Calculated properties

SiHI2(ads) on NiSi2(111) (Si-term., 5.2 CH2CHCH2/nm² preadsorbed), surface cell area 1.15 nm²; rev-vdW-DF2 (remark: the layer rearranges into a higher form than its reference, and a lower one may exist; the layer has a lower arrangement that the search missed; the search may have missed a lower arrangement of the layer); shortest adsorbate-surface Si-Si bond length: 2.41 Å; I–Si bond distance in the adsorbate: 2.52 Å; Si–H bond distance in the adsorbate: 1.49 Å
gas-phase ligand exchange Ni(tmeda)Cl2 + SiH3N(CH3)2 → Ni(N(CH3)2)(tmeda)Cl + SiH3Cl, tmeda: tetramethylethylenediamine; collision-limit rate theory on ωB97M-V//ωB97X-D3(BJ) (remark: not checked against measurements; no saddle was found, and the real rate may be far lower); log10 of the upper-bound bimolecular rate constant in cm³/(molecule·s) at 100 °C (high-pressure limit): -25.7; log10 of the upper-bound bimolecular rate constant in cm³/(molecule·s) at 200 °C (high-pressure limit): -22.4; log10 of the upper-bound bimolecular rate constant in cm³/(molecule·s) at 300 °C (high-pressure limit): -20.3; log10 of the upper-bound bimolecular rate constant in cm³/(molecule·s) at 400 °C (high-pressure limit): -18.8
SiH3SiHSiH3(ads) on TiSi2(111) (C54 phase, Si-terminated, precovered with C6H6 at 1.7 × 10¹⁴ cm⁻²), surface cell area 1.82 nm²; r2SCAN+rVV10//rev-vdW-DF2 (remark: the same calculation in rev-vdW-DF2 missed its lab check on clean surfaces; an adsorbate has partly split); E_form using SiH4 gas and H2 gas as references: -0.71 eV
corundum (Al2O3), pair made of Ca incorporated on the Al sublattice and F incorporated on the O sublattice, charge +2, spin 1, about C1 symmetry, nucleus: F with 2 Al at 1.84 to 2.01 Å and 1 Ca at 2.10 Å, part of the defect, 5.7 Å from the atom with the most spin; HSE06 (remark: in a test radical the isotropic part was over 25% off the all-electron value); Fermi contact hyperfine constant for ¹⁹F: -0.65 MHz; ¹⁹F axial hyperfine parameter (A∥ − a_iso)/2: 0.60 MHz
reaction Mo(N(CH3)2)4* + H* → Mo(N(CH3)2)3* + HN(CH3)2* on Si-terminated tetragonal MoSi2(112); optB88-vdW//rev-vdW-DF2 (remark: the same calculation in rev-vdW-DF2 missed its lab check; the surface itself rearranges; the barrier may be far too high, as the path may not begin at the reactant's lowest pose; only an estimate, as no saddle converged; further bonds break past the saddle); ΔE‡ from the separately adsorbed reactants: 1.65 eV
HfO2 in Pca21, pair made of C incorporated on the O sublattice and Mg incorporated on the Hf sublattice, charge state +4, 4-fold coordinated O site, C1 symmetry; PBEsol at r2SCAN's lattice; ⟨d(C–O)⟩ over 3 O neighbors of the defect C: 1.295 Å; ⟨d(Mg–O)⟩ over 3 O neighbors of the defect Mg: 1.923 Å
oxidation of the Ge–Si bond in SiGe (modeled by the cluster GeH(SiH3)2-SiH3) by H2O2 combined with HCl in aqueous solution, +3 explicit H2O, [preassociated etchant] = 1 M, one-step oxidation; ωB97M-V/SMD//B3LYP-D4 (remark: this method missed its lab check); relative Gibbs energy of the pre-reactive complex (25 °C, separated reactants as zero): 32.1 kJ/mol; ΔG‡ relative to separated reactants for Ge-O bond formation, Si-O bond formation, Ge-Si bond breaking, O-O bond breaking and 2 H transfers, 25 °C: 139.3 kJ/mol; G(product complex) − G(separated reactants) at 25 °C: -419.9 kJ/mol
amorphous mixed oxide of indium, gallium and zinc in the atomic proportions 3:2:1, In atom (bonded to 5 O; to 6 O without the defect; 2.36 Å from the defect) at an O vacancy (charge 0; the missing O was bonded to 3 In and 1 Ga; nearest metals In at 1.9 Å, In at 2.1 Å, In at 2.4 Å, Ga at 2.4 Å and Ga at 3.7 Å); r2SCAN (remark: such values missed their lab check, which had only other elements; a learned potential made the glass; it may ionize in a larger cell); ¹¹⁵In C_Q: 232 MHz; quadrupolar asymmetry parameter ηQ: 0.36
amorphous As2Se3, reaction As-Se + HF → As-F + H-Se of one molecule with one As-Se bond, mean over 3 typical bonds; PBE0-D3(BJ) on r2SCAN+rVV10 geometries (remark: the same calculation in r2SCAN+rVV10 missed its lab check on reaction energies; a learned potential made the glass); reaction energy relative to the gas-phase molecule and the pristine glass (negative = exothermic): 0.53 eV
B3 AlAs, pair made of O incorporated on the As sublattice and O incorporated on the As sublattice, defect charge +2, point group C2v; HSE06 at r2SCAN's lattice (remark: further local modes may be missing); ⟨d(O–Al)⟩ (other O of the defect pair, 3 neighbors, 64-site cell, 1 k-point): 1.922 Å; average O–Al bond length over 3 bonds to one of the defect's two O atoms in a 64-site supercell with one k-point: 1.922 Å
a-In-Zn-O (cation ratio In:Zn = 1:2), O atom (bonded to 3 In and 1 Zn; 2.26 Å from the defect) at interstitial H (charge +1; as a hydroxyl; nearest metals In at 2.5 Å, In at 2.5 Å, In at 2.6 Å, In at 2.7 Å and In at 3.5 Å); HSE06 on r2SCAN geometries (remark: such values missed their lab check; a learned potential made the glass; includes a lasting rearrangement of the glass); NQCC C_Q for ¹⁷O: -2.67 MHz
thermal ALD of Ir on Ir(100) from Ir(MeCp)(chd), then N2H4, doses: 10 Pa for 2 s then 100 Pa for 10 s, with 5 s purges, chd: 1,3-cyclohexadiene; a mean-field microkinetic model on r2SCAN+rVV10//rev-vdW-DF2 (worse than guessing on published processes) (remark: this model missed its lab check; the precursor already loosens a ligand as it lands; the model has no sink for the precursor's carbon, so any that stays limits growth; no growth of Ir, with solid C favoured; that may be false, as this functional puts deposition too far uphill; not yet steady); net areal density of Ir atoms added per cycle at 200 °C: 0.0080 atoms/nm²